DFT results

PBEsol run on FeNi5Te6 (R-3) finished: E_f = -0.18 eV atom⁻¹
PET-OMat-S (machine-learned potential) run on MgBeHg2Te4 (I-42m) finished: E_f = -0.37 eV atom⁻¹